First-principles data

| crystal | system | method | remark | result |
|---|---|---|---|---|
| bare W(110) slab | reaction WCl5 → WCl4* + Cl* at a full inhibitor layer of aniline (bound by aniline → C6H6N* + ½ H2; 2.0 per nm²), lateral cell area 1.48 nm², under 10 Pa of gas | transition-state theory on optB88-vdW//r2SCAN+rVV10 | not checked against measurements; from a constrained structure, not a true saddle; the inhibitors move aside, over an unknown barrier; the product can fall back, so it assumes a further step that takes 1 s; with estimated vibrations | log10 of the site-normalised net rate (s⁻¹) at 250 °C, parallel reactions not considered 3.1; log10 of the site-normalised net rate (s⁻¹) at 400 °C, parallel reactions not considered 2.4; log10 of the site-normalised net rate (s⁻¹) at 550 °C, parallel reactions not considered 2.0 |
| amorphous Si3N4 with 4.3 NH2 and 4.3 NH per nm² | reaction N-H* + Hf(NMe2)4 → N-Hf(NMe2)3* + HNMe2 (Hf(NMe2)4 = tetrakis(dimethylamido)hafnium) at a full inhibitor layer of hexafluoroacetylacetone (enol) (bound by Hhfac + NH2* → C5HO2F6* + NH3; 1.7 per nm²), 1.16 nm² cell, gas at 10 Pa | transition-state theory on optB88-vdW//r2SCAN+rVV10 | not checked against measurements; its edge-sharing tetrahedra may be unusually reactive; one patch of a glass that a learned potential made; the slab has a lower form; with estimated vibrations | log10 of the site-normalised net rate (s⁻¹) at 150 °C, parallel reactions not considered -20.1; log10 of the site-normalised net rate (s⁻¹) at 250 °C, parallel reactions not considered -17.5; log10 of the site-normalised net rate (s⁻¹) at 350 °C, parallel reactions not considered -15.8 |
| amorphous SiO2 with 4.1×10¹⁴ OH/cm² | reaction butanal → C4H8O* (in which the surface's O-Si bond parts), lateral cell area 1.45 nm², under 10 Pa of gas | transition-state theory on r2SCAN+rVV10 | this method missed its lab check on sticking probabilities; one patch of a glass that a learned potential made; the slab has a lower form; with estimated vibrations | log10 of the site-normalised net rate (s⁻¹) at 150 °C, parallel reactions not considered -11.1; log10 of the site-normalised net rate (s⁻¹) at 250 °C, parallel reactions not considered -9.2; log10 of the site-normalised net rate (s⁻¹) at 350 °C, parallel reactions not considered -8.0; log10 of the site-normalised net rate (s⁻¹) at 450 °C, parallel reactions not considered -7.1 |
| amorphous Al2O3 with 7.2 OH per nm² | reaction [C4H10O3Si]H* + MoO2Cl2 → [C4H10O3Si]MoO2Cl* + HCl at a full inhibitor layer of butyltrihydroxysilane (bound by Si(nBu)(OH)3 + OH* → SiC4H11O3* + H2O; 3.6 per nm²), less one molecule per cell,, 1.11 nm² cell, gas at 10 Pa | transition-state theory on optB88-vdW//r2SCAN+rVV10 | not checked against measurements; an unconfirmed saddle; one patch of a glass that a learned potential made; the reference layer relaxed to a lower form; the separated products may be too high; the slab has a lower form; with estimated vibrations | log10 of the site-normalised net rate (s⁻¹) at 250 °C, parallel reactions not considered -1.6; log10 of the site-normalised net rate (s⁻¹) at 400 °C, parallel reactions not considered -1.3; log10 of the site-normalised net rate (s⁻¹) at 550 °C, parallel reactions not considered -1.1 |